Calculated properties

decomposition of adsorbed Ta(NH3)I5 to adsorbed Ta(NH3)I4 and adsorbed I on the nitrogen-terminated (10-11) face of ε-TaN
functional: RPBE//rev-vdW-DF2
remark: this method puts whole depositions too far uphill
reaction energy at infinite separation of the adsorbed species: -2.99 eV

indium–tellurium neutral-atom pair in isolation, lowest electronic state found, relative to the separate atoms
functional: scalar-relativistic PBE0
remark: not checked against measurements
interaction energy at a separation of 0.35 Å: 9375.8 eV
interaction energy at a separation of 0.4 Å: 6536.8 eV
interaction energy at a separation of 0.45 Å: 4751.3 eV
interaction energy at a separation of 0.5 Å: 3530.7 eV
interaction energy at a separation of 0.6 Å: 2003.5 eV
interaction energy at a separation of 0.7 Å: 1168.4 eV